Computed values

Q: What does HSE06 give for a slab model of the (0001) surface of NbRu3 (approx. thickness 9 Å, Cu instead of the outermost Ru)?
A: The work function is 4.31 eV.

Task: estimate the r²SCAN result for Y5RuCu4 (110) in P4/mmm, tetragonal (film 4.8 angstroms in thickness).
Answer: work function 3.17 eV

Task: estimate the HSEsol result for a slab model of the (11-20) surface of Ni3GeSi (~8 Å thick, indexed on the ordered crystal's axes, outermost Ge replaced by Ti).
Answer: work function 4.96 eV

Q: What does r²SCAN give for a (10-10) film of Cu2Al (about 11 Å thick ({211} on the underlying cubic axes), with In for the outermost Al)?
A: The work function is 4.41 eV.

Task: estimate the optB88-vdW result for MgNb2Rh3 (110) in P4/mmm, tetragonal (film 8.2 angstroms in thickness).
Answer: work function 4.66 eV

Task: estimate the HSE06 result for Sc6SbSe5 (010) in C2/m, monoclinic (film 5.8 angstroms in thickness).
Answer: work function 2.80 eV

Task: estimate the PBEsol result for Sc2MnFeCGe2 (010) in Cm, monoclinic (film 5.5 angstroms in thickness).
Answer: work function 4.14 eV

Q: What does HSEsol+SOC give for MgTiIrGa (110) in F-43m, cubic (film 19.7 angstroms in thickness)?
A: The work function is 4.01 eV.

Q: What does PBEsol give for a (110) film of BaSr2Zn (about 8 Å thick (on the ordered crystal's own axes))?
A: The work function is 2.55 eV.

Task: estimate the PBEsol result for a slab model of the (100) surface of Nb3W4Mo4 (~14 Å thick, indexed on the ordered crystal's axes, outermost W replaced by Al).
Answer: work function 4.52 eV

Q: What does r²SCAN give for Ca2IrPdZn (100) in Imm2, orthorhombic (film 6.2 angstroms in thickness)?
A: The work function is 3.49 eV.

Task: estimate the BEEF-vdW result for a nanosheet of Hf3VS4Se4 in Pm, monoclinic (2-layer slab).
Answer: work function 6.00 eV

Task: estimate the LDA result for a substitutional As impurity at the S site in a sheet of HfZr2S3Se3 (sublattice concentration 1/12) (remark: doubtful).
Answer: work function 6.21 eV

Task: estimate the r²SCAN result for a slab model of the (001) surface of Fe4Zn3 (~10 Å slab cut parallel to {100} of the cubic parent structure, with In occupying the outermost Zn sites).
Answer: work function 4.13 eV

Task: estimate the LDA result for a slab model of the (10-10) surface of Hf3RhPd2Al3 (~12 Å thick, indexed on the ordered crystal's axes, outermost Pd replaced by Pt).
Answer: work function 4.32 eV

Task: estimate the WC result for a (0001) film of Fe2Al (about 10 Å thick ({111} on the underlying cubic axes)).
Answer: work function 3.58 eV

Q: What does PBEsol give for Ag2Cu3In (010) in Cm, monoclinic (film 7.6 angstroms in thickness)?
A: The work function is 4.31 eV.

Q: What does PBEsol give for NbNiSi (001) in Pnma, orthorhombic (film 10.5 angstroms in thickness)?
A: The work function is 4.19 eV.

Task: estimate the r2SCAN+SOC result for La3Ru2Cu4 (110) in C2/m, monoclinic (film 7.8 angstroms in thickness).
Answer: work function 3.07 eV

Q: What does r²SCAN give for La2Ru2Ga2C (100) in C2/m, monoclinic (film 12.9 angstroms in thickness)?
A: The work function is 3.63 eV.

Q: What does rev-vdW-DF2 give for Sc3Rh4Cu (10-10) in R-3m, rhombohedral (film 5.1 angstroms in thickness)?
A: The work function is 4.03 eV.

Q: What does HSE06 give for SrCo2Ga2 (100) in I4/mmm, tetragonal (film 4.1 angstroms in thickness)?
A: The work function is 3.19 eV.

Q: What does r2SCAN+rVV10 give for the (010) surface of RuAl2 in Fddd (10.0 Å film)?
A: The work function is 4.91 eV.

Task: estimate the HSE06 result for a substitutional P impurity at the S site in a sheet of NbS2 (niobium(IV) sulfide) (sublattice concentration 1/24) (remark: doubtful).
Answer: work function 5.51 eV

Task: estimate the PBEsol result for a slab model of the (100) surface of TiNi2Al5 (~8 Å thick, indexed on the ordered crystal's axes, outermost Al replaced by Ru).
Answer: work function 4.81 eV

Q: What does r²SCAN give for the (111) surface of Fe2Rh6B in Fm-3m (13.4 Å film)?
A: The work function is 5.08 eV.

Q: What does PBEsol give for TaFeGe (10-10) in P-62m, hexagonal (film 21.4 angstroms in thickness)?
A: The work function is 4.26 eV.

Q: What does r²SCAN give for a slab model of the (100) surface of TiPt3 (approx. thickness 8 Å, Ni instead of the outermost Pt)?
A: The work function is 4.06 eV.

Task: estimate the HSE06 result for CaScCu2Ga2 (11-20) in P-3m1, trigonal (film 4.3 angstroms in thickness) (remark: doubtful).
Answer: work function 3.66 eV

Q: What does HSE06 give for the (100) surface of ScMn2Al5 in I4/mmm (9.8 Å film)?
A: The work function is 4.28 eV.

Q: What does MS-PBEl give for a slab model of the (311) surface of YbAl3 (ytterbium trialuminide) (approx. thickness 8 Å, Pb instead of the outermost Al)?
A: The work function is 3.56 eV.

Task: estimate the r²SCAN result for V10Mn (001) in C2/m, monoclinic (film 14.6 angstroms in thickness).
Answer: work function 3.93 eV